Crystal; Symmetry; Case; Method; Result
ordered GaSe0.5S0.5; -; N substituting for S (N_S) in a sheet, 1-in-8 replacement; sX-LDA; "calculated E_LUMO − E_HOMO 1.160 eV; net spin magnetic moment per cell 1 μ_B; max. atomic spin moment m_s 0.621 μ_B"
monoclinic In2AlAs3; C2, monoclinic; Hg substituting for In (Hg_In) (site 3 of 3), 25% Hg doping; vdW-DF2; calculated E_LUMO − E_HOMO 0.000 eV
triclinic TlHSnF6; P1, triclinic; neutral F monovacancy (V_F) (site 6 of 6), simulation box of 36 atoms; DD-RSH-CAM; "calculated E_LUMO − E_HOMO 4.219 eV; net spin magnetic moment per cell 1 μ_B; max. atomic spin moment m_s 0.210 μ_B"
trigonal Mg2Ga2S5; P-3m1, trigonal; neutral Ga monovacancy (V_Ga), simulation box of 36 atoms; rVV10; calculated E_LUMO − E_HOMO 0.192 eV